formula & symmetry & functional & result \\
\hline
Hf5ZrNi3Pt3Ge6 & Pmm2 & DFT-r2SCAN & hole mass (harmonic mean over directions) 0.444 m_e; energy of mixing from Zr2NiPtGe2 and Hf2NiPtGe2 in the P-4m2 structure -1.384 meV/atom \\
InGaSSe & R3m & rev-vdW-DF2 & hole mass (harmonic mean over directions) 0.190 m_e \\
ZnCdC2O6 & R-3 & mBJ & hole mass (harmonic mean over directions) 1.984 m_e \\
ZrSiC2 & R3m & DFT (LDA) & hole mass (harmonic mean over directions) 0.727 m_e \\